Compound  Symmetry  System  Theory  Remark  Result
wurtzite-type AlN with scandium on 33.3% of the cation sites, filling adjoining basal planes sequentially  -  zero stress, Al32Sc16N48 supercell, lowest-energy unconstrained polarization switching path found for 48 formula units  r2SCAN+rVV10  -  volume per cation site (at the transition state) 23.64 Å³; c/a ratio (at the transition state) 1.602; calculated band gap (at the transition state) 3.45 eV
gas-phase reaction SiCl(CH3)3 + Si(OH)(CH3)(OSiH3)2 → Si(CH3)(OSiH3)2(OSi(CH3)3) + HCl  -  second reactant: a molecular model of a silanol beside a methyl; surface modeled: a low-k organosilicate  ωB97X-D3(BJ)  -  Si-Cl distance (reacting bond in the first reactant) 2.08 Å; Si-Cl Mayer bond order (reacting bond in the first reactant) 1.09; Hirshfeld charge on the Si in the first reactant 0.39 e; H-O distance (reacting bond in the second reactant) 0.96 Å; H-O Mayer bond order (reacting bond in the second reactant) 0.93
β-trisilicon tetranitride  -  point defect Re_Si, μ_tot(q = -4) = 1 μB, μ_tot(q = -5) = 2 μB, q = -4 in a metastable atomic configuration  HSE  one charge is never the lowest (negative U); a lower electronic state was found; an unsure charge correction; such values missed their lab check  relaxation energy (charge -4, from the geometry of charge -5) 0.62 eV; Huang Rhys factor (charge -4, from the geometry of charge -5) 13; effective phonon energy (charge -4, along the -4/-5 configuration coordinate) 37 meV; relaxation energy (charge -5, from the geometry of charge -4) 0.67 eV; Huang Rhys factor (charge -5, from the geometry of charge -4) 13; effective phonon energy (charge -5, along the -4/-5 configuration coordinate) 40 meV
rutile TiO2 codoped with 1 Dy_Ti and 1 F_O per 8 f.u.  -  lowest-energy configuration found, relaxed to zero stress, space group Cm, parent rutile axes with a ≤ b  DFT-LDA  not checked against measurements; its symmetry isn't settled; undoped rutile TiO2 comes out much too soft; includes local shifts around the defects  mean polar displacement of Ti along a 0.042 Å; mean polar displacement of Ti along b 0.042 Å; mean polar displacement of Ti along c 0.005 Å
O vacancy with added 2 F near the interface of orthorhombic Hf0.5Zr0.5O2(100) on amorphous SiO2  -  in orthorhombic Hf0.5Zr0.5O2, 0.3 Å from interface 1  HSE  one site in one model; the defect moves or rebonds away from this site  net spin moment (charge state +2) 0.00 μB
amorphous HfO2 film surface with an areal OH density of 6.7/nm²  -  reaction O-H* + Hf(MeCp)2Me(OMe) → O-Hf(MeCp)2(OMe)* + CH4 (Hf(MeCp)2Me(OMe) = methoxo(methyl)bis(methylcyclopentadienyl)hafnium) at a full inhibitor layer of (dimethylamino)trimethylsilane (bound by SiMe3(NMe2) + H* → SiC3H9* + C2H7N; 2.5 per nm²), at a gas pressure of 10 Pa, in a 1.19 nm² simulation cell  transition-state theory on rev-vdW-DF2//r2SCAN+rVV10  not checked against measurements; a spectator ligand has slipped on or left its metal; a surface atom is drawn up, over an unknown barrier; one patch of a glass that a learned potential made; with estimated vibrations  log10 of the net rate per site in s⁻¹, ignoring competing reactions (150 °C) -27.9; log10 of the net rate per site in s⁻¹, ignoring competing reactions (250 °C) -23.5; log10 of the net rate per site in s⁻¹, ignoring competing reactions (350 °C) -20.5
gaseous MoI5  -  name: molybdenum pentaiodide  ωB97M-V//ωB97X-D3(BJ)  not checked against measurements; unsure, as CCSD(T) disagrees  adiabatic electron affinity 4.44 eV
a free-standing (100) film of 8 cation layers cut from tetragonal (P42/nmc) Hf0.5Zr0.5O2  -  indexed on a 3.6 × 3.6 × 5.2 Å cell, Hf and Zr in alternate planes, at -3% biaxial strain, bare  r2SCAN+rVV10  not checked against measurements; the film left that phase as it relaxed, and what it became depends on the search  effective coordination number in cation layer 1 (counted from the face with the higher vacuum level) 5.4; effective coordination number in cation layer 2 (counted from the face with the higher vacuum level) 6.5; effective coordination number in cation layer 3 (counted from the face with the higher vacuum level) 6.6; effective coordination number in cation layer 4 (counted from the face with the higher vacuum level) 6.6; effective coordination number in cation layer 5 (counted from the face with the higher vacuum level) 6.6; effective coordination number in cation layer 6 (counted from the face with the higher vacuum level) 6.7
amorphous In-Ga-Zn-O (In:Ga:Zn = 5:1:6)  -  In atom (bonded to 6 O; 3.88 Å from the defect) at an O vacancy holding one H (charge +1; as H on metal; the missing O was bonded to 1 In, 1 Ga and 1 Zn; nearest metals Zn at 1.8 Å, Ga at 2.0 Å, In at 2.7 Å, Zn at 3.3 Å and Zn at 3.4 Å)  HSE06 on r2SCAN geometries  such values missed their lab check, which had only other elements; a learned potential made the glass  quadrupole coupling C_Q of ¹¹⁵In 109 MHz
second intermediate in the aqueous cleavage of the Si-O bond of SiH(OSiH3)2-OSiH3 (a cluster model of hydrogen silsesquioxane) by acid hydrolysis with H3O⁺  -  3 further explicit waters, etchant at 1 mol/L, associative path; at this point: adduct  B3LYP-D4/C-PCM  -  Si-O distance (bond to the leaving group) 1.970 Å
dissociation of MoCl4* into MoCl3* and Cl* on Si-terminated hexagonal MoSi2(10-11)  -  -  RPBE//rev-vdW-DF2  this method puts whole depositions too far uphill; the surface itself rearranges  reaction energy (each species adsorbed separately) -0.85 eV
gas-phase dissociation Co(C2Me2)(CO)(NO)⁺ → Co(CO)(NO) + MeC≡CMe⁺  -  C2Me2: 2-butyne  ωB97M-V//ωB97X-D3(BJ)  not checked against measurements; spin-contaminated  dissociation energy at 0 K 3.86 eV
amorphous phase of InGaZnO4 (270 K/ps quench)  -  In atom (neighbours O at 2.02, 2.04, 2.24, 2.26 and 2.37 Å; nearest metal Ga at 2.91 Å; 2.26 Å from the defect) at an O vacancy (charge +1; the missing O was bonded to 2 In and 2 Zn; nearest metals Zn at 1.9 Å, In at 2.2 Å, In at 2.3 Å, Zn at 2.5 Å and Zn at 3.2 Å)  LAK on r2SCAN geometries  not checked against measurements; a learned potential made the glass; the isotropic part lacks core polarization; this form is never the stable one in HSE06  isotropic ¹¹⁵In hyperfine coupling 214 MHz; principal ¹¹⁵In hyperfine value (smallest in size) 196 MHz; principal ¹¹⁵In hyperfine value (middle in size) 199 MHz; principal ¹¹⁵In hyperfine value (largest in size) 248 MHz
cyclo[C(CH2CH3)(O)CHCHCHCHCH]* + O* → cyclo[C(CH2CH3)(O)CHCCHCHCH]* + OH* on Ru(0001)  -  -  optB88-vdW//rev-vdW-DF2  the same calculation in rev-vdW-DF2 missed its lab check  activation barrier from the separately adsorbed reactants 1.79 eV
wurtzite AlN  P63mc  Bi on Al's site, charge +2, no free-carrier scattering, averaged over directions  PBEsol (partly with r2SCAN force constants) + T-matrix and Boltzmann transport  the same calculation in r2SCAN missed its lab check on dopants that give free carriers; the defect's scattering is probably a little low; from a small supercell, whose images affect the defect strongly  threshold defect concentration (lowering the lattice thermal conductivity at 300 K by 10%) 1.3e+18 cm⁻³; threshold defect concentration (lowering the lattice thermal conductivity at 300 K by 50%) 3.5e+19 cm⁻³
clean Si(111)-2×2 with adatoms  -  reaction H2O(g) → OH* + H* (dissociative adsorption; OH goes to the Si adatom and H to the Si rest atom) at an adatom and the nearest rest atom (bare Si and bare Si), lateral cell size 1.54 nm²  RPBE//r2SCAN+rVV10  not checked against measurements  adsorption energy before reaction (negative if bound) -0.09 eV; reaction energy (from the separated reactants to the product) -2.03 eV
third intermediate in the aqueous cleavage of the Si-O bond of SiF3-OSi(OH)3 (a cluster model of SiO2) by H3PO4  -  3 further explicit waters, etchant at 1 mol/L, associative path; at this point: adduct  B3LYP-D4/C-PCM  -  Si-O distance (bond to the leaving group) 1.888 Å
YPd2Si2  I4/mmm, No. 139  single-crystalline, specularity parameter p = 0, average over crystal orientations  r2SCAN + spin-orbit coupling + a Boltzmann size-effect model  not checked against measurements; its bulk resistivity comes from a calculation that missed its lab check  square-wire resistivity at 295 K (5 nm wide) 42.6 μΩ cm; square-wire resistivity at 295 K (10 nm wide) 29.6 μΩ cm; square-wire resistivity at 295 K (20 nm wide) 23.1 μΩ cm; square-wire resistivity at 295 K (50 nm wide) 19.2 μΩ cm
a-SiCN:H with 39 at.% H (modeled as Si36N22C28H54)  -  reaction Si-C + H2O → Si-OH + H-C of one molecule with one Si-C bond, molecule alongside one representative 1.89 Å linkage but not yet reacted, for attack on Si (linked to 3 N, 1 C) with C leaving (linked to 2 H, 2 Si, at 107°/110°/115° to the bond)  r2SCAN+rVV10  the glass is a bond-switching model  distance from the attacked Si to the leaving C 1.89 Å; distance from the attacked Si to the molecule's O 5.64 Å; distance from the molecule's O to the transferred H 0.97 Å; distance from the leaving C to the transferred H 5.91 Å
Mg-substituted GaN (P63mc, Ga-site dopant fraction 2.78%, dopant concentration 1.2×10²¹ cm⁻³)  -  regularly spaced neutral dopants, constrained to the pristine r2SCAN cell, no SO coupling  r²SCAN  not checked against measurements  band velocity relative to the undoped band's (corrected for the array's band folding, at the Fermi surface) 0.90; spectral weight kept by the unfolded band (at the Fermi surface) 82 %; share of the band on Mg (at the Fermi surface) 0.8 %; share of the band on the replaced atom before doping (at the Fermi surface) 0.6 %
the gas-phase dissociative ionization e⁻ + Fe(CO)3(N2) → Fe(CO)2(N2)⁺ + CO + 2 e⁻  -  -  r2SCAN-D4//ωB97X-D3(BJ)  not checked against measurements  thermochemical threshold energy at 0 K 9.15 eV
hydroxylated (-111) surface of monoclinic ZrO2, with 4.5 bridging OH groups per nm²  -  trimethoxy(propyl)silane adsorbed, slab cell with a surface area of 1.33 nm²  r2SCAN+rVV10  includes a rearrangement of the surface  shortest distance from the molecule's O to the surface's Zr 2.20 Å; shortest distance from the molecule's Si to the surface's O 1.84 Å; shortest distance from the molecule's O to the surface's H 1.50 Å; elongation of the molecule's most stretched Si-O bond on adsorption 11 %; net Bader charge of the adsorbed molecule 0.14 e
alpha-quartz silicon dioxide  P3221, No. 154  point defect Li_i, spin-1/2 center with charge 0 and roughly C1 symmetry  DD-PBE0 on HSE06 geometries  this charge is never the stable one; its structure isn't quite that of the measured centre  net spin on all the Li atoms 0.01 electrons; net spin on all the O atoms 0.43 electrons; net spin on all the Si atoms 0.56 electrons
parallel bilayer of BN midway between Ab Bc and Ab Ca stacking  -  stacking read from the bottom up, capitals denote anions, electrostatically doped in a symmetric double-gate geometry, carrier temperature 300 K, ions clamped  r2SCAN+rVV10  not checked against measurements  electronic free energy relative to Ab Bc stacking with 3×10¹³ holes per cm² 3.51 meV per unit cell; electronic free energy relative to Ab Bc stacking with 1×10¹³ holes per cm² 4.21 meV per unit cell; electronic free energy relative to Ab Bc stacking with 0.3×10¹³ holes per cm² 4.43 meV per unit cell; electronic free energy relative to Ab Bc stacking with no carriers 4.52 meV per unit cell
reaction Ir(acac)3(g) + 69/4 O2(g) → Ir(s) + 15 CO2(g) + 21/2 H2O(g)  -  acac: acetylacetonate  rev-vdW-DF2  this method missed its lab check, putting depositions too far uphill  electronic reaction energy -71.20 eV; reaction free energy with each gas at 1 bar (200 °C) -75.68 eV; reaction free energy with each gas at 1 bar (300 °C) -76.65 eV; reaction free energy with each gas at 1 bar (400 °C) -77.62 eV
ferroelectric LN  R3c, No. 161  point defect Mg_Nb  r2SCAN with HSE06 band edges  the host's gap is unsure; the carriers probably lie mostly on the host's atoms  transition level above valence band (+2/+1) 1.04 eV; transition level below conduction band (+2/+1) 3.99 eV; transition level above valence band (+1/-3) 1.73 eV; transition level below conduction band (+1/-3) 3.30 eV
CH3NH2 adsorbed on Co/Si-terminated CoSi(100)  -  -  r2SCAN+rVV10//rev-vdW-DF2  the same calculation in rev-vdW-DF2 missed its lab check on binding energies; the slab's lower magnetic state isn't used  harmonic free energy of adsorption at 10 Pa (200 °C) -0.32 eV; harmonic free energy of adsorption at 10 Pa (300 °C) -0.07 eV; harmonic free energy of adsorption at 10 Pa (400 °C) 0.17 eV
the gas-phase ligand exchange Rh(CH2CHCH2)3 + SiCl4 → Rh(CH2CHCH2)2Cl + SiCl3CH2CHCH2  -  -  ωB97X-D3(BJ)  -  Rh-C distance (reacting bond in the first reactant) 2.13 Å; Rh-C Mayer bond order (reacting bond in the first reactant) 1.77; Hirshfeld charge on the Rh in the first reactant 0.39 e; Si-Cl distance (reacting bond in the second reactant) 2.02 Å; Si-Cl Mayer bond order (reacting bond in the second reactant) 1.25; Hirshfeld charge on the Si in the second reactant 0.34 e
ScAl7N8  Cm  Ta on Sc's site, an ordered alloy  HSE  -  highest stable charge 2 e; lowest stable charge -1 e
WAlB  Cmcm  averaged over orientations, single crystal with fully diffuse surfaces  PBEsol + a Boltzmann size-effect model  not checked against measurements; its bulk resistivity comes from a calculation that missed its lab check  square-wire resistivity at 295 K (5 nm wide) 92.9 μΩ cm; square-wire resistivity at 295 K (10 nm wide) 60.8 μΩ cm; square-wire resistivity at 295 K (20 nm wide) 44.3 μΩ cm; square-wire resistivity at 295 K (50 nm wide) 34.5 μΩ cm
zincblende ZnO with 33.3% Cd cation substitution  -  relaxed lattice parameters and positions (zero stress), one Zn32Cd16O48 SQS, no configurational averaging  r²SCAN  the same calculation in HSE06 missed its lab check  calculated band gap (counting any defect levels) 0.59 eV
gas-phase reaction NbF3 → NbF2 + F  -  -  a collision-limit estimate on r2SCAN-D4//PBE0-D3(BJ) with Lindemann falloff  not checked against measurements; a ground state's spin is unsure  log10 of an upper bound on the rate constant in s⁻¹ (300 °C, in 100 Pa of N2) -36.5